Calculated properties

| Crystal | Space group | Method | Result |
|---|---|---|---|
| orthorhombic Sr2NiAgAs4 | No. 38 | r²SCAN | Ni 3d electron count per atom (filled states) 8.9; occupied Ni 3d band centre relative to EF -1.98 eV; Ag 4d electron count per atom (filled states) 9.7; occupied Ag 4d band centre relative to EF -5.49 eV; As 4s electron count per atom (filled states) 1.8; occupied As 4s band centre relative to EF -11.11 eV |
| monoclinic RhAl4 | No. 15 | r²SCAN | Rh 4d electron count per atom (filled states) 8.5; occupied Rh 4d band centre relative to EF -3.77 eV; Al 3p electron count per atom (filled states) 2.1; occupied Al 3p band centre relative to EF -4.25 eV |
| Tl4BiSc3Te8 | R-3m | r2SCAN+rVV10 | Tl 6s electron count per atom (filled states) 1.9; occupied Tl 6s band center relative to the valence band maximum -5.74 eV; Tl 6p electron count per atom (filled states) 1.1; Bi 6s electron count per atom (filled states) 2.0; occupied Bi 6s band center relative to the valence band maximum -11.59 eV; Bi 6p electron count per atom (filled states) 2.5 |
| Ba2CuAu3 | Fmmm | r²SCAN | Ba 5p electron count per atom (filled states) 6.0; occupied Ba 5p band centre relative to EF -14.05 eV; Cu 3d electron count per atom (filled states) 9.9; occupied Cu 3d band centre relative to EF -2.58 eV; Au 5d electron count per atom (filled states) 9.8; occupied Au 5d band centre relative to EF -4.64 eV |